Calculated properties

1. Cl6 Cs2 Np1 (Fm-3m): PBEsol transverse wave speed cT in a polycrystalline solid 1.080 km/s, θD^el 112.8 K
2. K2 P1 Rb1 (P4/mmm), P4/mmm site ordering, fraction of unlike pairs = 67%: SevenNet-l3i5 (machine-learned potential) transverse wave speed cT in a polycrystalline solid 1.740 km/s, θD^el 172.9 K
3. Al2 Co1 Cr1 Pt2 Ti2 (F222): PET-OMat-S (machine-learned potential) transverse wave speed cT in a polycrystalline solid 2.673 km/s, θD^el 368.7 K
4. Ag2 Cs3 K1 P2 (Pm): HSE06 transverse wave speed cT in a polycrystalline solid 1.230 km/s, θD^el 126.7 K
5. Gd1 Ni1 O2 (P4/mmm): HISS transverse wave speed cT in a polycrystalline solid 2.890 km/s, θD^el 421.3 K
6. Al4 Co3 (I4/mmm): PBEsol transverse wave speed cT in a polycrystalline solid 3.589 km/s, θD^el 516.4 K
7. H6 Ni1 Pb1 (R-3m): r2SCAN transverse wave speed cT in a polycrystalline solid 2.067 km/s, θD^el 327.5 K
8. Ga1 Mn2 S8 Ti3 (R-3m): PBEsol (remark: not the ground state) transverse wave speed cT in a polycrystalline solid 2.869 km/s, θD^el 364.5 K